DFT results

Crystal	Case	Functional	Remark	Arrhenius E_a of the reaction from the adsorbed state at 250 °C [eV]	log10(k/s⁻¹) from the adsorbed state at 250 °C	log10(k_rev/s⁻¹) at 250 °C	log10 of the forward rate per site in s⁻¹ at 250 °C, ignoring the reverse reaction
clean (111) facet of Ir	reaction MoCl5 → MoCl4* + Cl*, 1.02 nm² supercell, gas pressure 10 Pa	transition-state theory on optB88-vdW//r²SCAN+rVV10	r2SCAN+rVV10 missed its lab check on sticking probabilities	0.18	11.1	9.4	4.1